* monoclinic Sc2Au2Zn3 (C2/m): LDA computed band gap 0.00 eV